At the HSE06 on r²SCAN+rVV10 geometries level, Hf0.5Zr0.5O2:Mg (9.38 cat%) in the monoclinic P21/c phase with compensating V_O on 4.69% of sites (zero pressure, one Zr15Hf14Mg3O61 SQS) (remark: not checked against measurements) shows a computed band gap (counting any defect levels) of 5.26 eV.